amorphous InGaZnO4, O atom (neighbours Zn at 1.87 Å (which has 4 O), Zn at 2.01 Å (4 O), Zn at 2.07 Å (6 O), In at 2.14 Å (6 O); 2.59 Å from the defect) at interstitial H (charge 0; as H on metal; nearest metals Zn at 1.9 Å, In at 2.7 Å, Ga at 2.9 Å, Ga at 3.2 Å and In at 3.2 Å) by HSE06 on r2SCAN geometries (remark: a learned potential made the glass; the structure isn't a minimum in HSE06; this form is never the stable one in HSE06) -> ¹⁷O isotropic hyperfine coupling constant -16.1 MHz, ¹⁷O hyperfine coupling Axx (smallest-magnitude principal value) -8.0 MHz, oxygen-17 principal hyperfine parameter A of intermediate magnitude -8.1 MHz, ¹⁷O hyperfine coupling Azz (largest-magnitude principal value) -32.2 MHz
sinoite (Si₂ON₂), point defect As_N by r2SCAN with HSE06 band edges (remark: the host's gap may be too narrow; the carriers probably lie mostly on the host's atoms) -> (0/2−) transition level above the valence band 5.59 eV, (0/2−) transition level below the conduction band 1.03 eV
amorphous HfO2 with 6.7 OH per nm², F atom (bonded to C; one of 5 alike) of intact adsorbed hexafluoroacetylacetone (enol), coverage 0.84 per nm² by PBEsol ΔSCF on r2SCAN+rVV10 geometries (remark: not checked against measurements; one small patch, and a learned potential made the glass; at best metastable, as a reacted form is lower; a bond of the surface opens) -> F 1s binding energy shift relative to F bonded to C in gas-phase hexafluoroacetylacetone (1.34 Å from its heavy neighbor) -1.61 eV
bare Mo(110), surface Mo atom (bonded to 10 Mo, and to Sn of the adsorbate; level with the adsorbate-free surface's top heavy atom) beside reacted SnCl4 (split into Sn (on Mo) and 4 × Cl (on Mo)), coverage 0.89 per nm² by RPBE ΔSCF on r2SCAN+rVV10 geometries (remark: its lab check passed, but had no case like this; other products may be lower) -> Mo 3d5/2 BE (vs. EF, one-point calibration to experiment) 227.62 eV, Mo 3d5/2 CLS relative to the substrate component -0.28 eV
RhCl(PF₃)₂* → Rh(PF₃)₂* + Cl* on Rh(111) precovered with 6.4 Cl/nm², A = 1.57 nm² by r2SCAN+rVV10//rev-vdW-DF2 (remark: the same calculation in rev-vdW-DF2 missed its lab check on clean surfaces' barriers; the slab's lower magnetic state isn't used) -> forward activation barrier from the adsorbed reactant 0.47 eV, transition-state energy relative to that on the clean surface, both referenced to the gas phase 1.99 eV
NF₃ on the fully Si–H terminated 4H-SiC(0001) surface, 1.02 intact molecules per nm² by RPBE-D3//r2SCAN+rVV10 (remark: not checked against measurements) -> adsorption energy (negative if bound) -0.08 eV
α-quartz GeO₂, point defect Ru_Ge by r2SCAN with HSE06 band edges (remark: the carriers may be the host's own; a charge may not be stable) -> upper limit of the stable charge-state range 3 e
amorphous mixed oxide of indium, gallium and zinc in the atomic proportions 1:2:1, O atom (neighbours Ga at 1.84 Å (which has 5 O), Ga at 1.89 Å (5 O), In at 2.13 Å (6 O); 2.68 Å from the defect) at an O vacancy holding two H (charge 0; as two H on metals; the missing O was bonded to 1 Ga and 3 Zn; nearest metals Zn at 1.7 Å, Zn at 1.9 Å, Zn at 1.9 Å, Ga at 2.4 Å and In at 3.5 Å) by LAK ΔSCF on r2SCAN geometries (remark: not checked against measurements; a learned potential made the glass; includes a lasting rearrangement of the glass) -> O 1s binding energy relative to the average for oxygen in the defect-free film -0.79 eV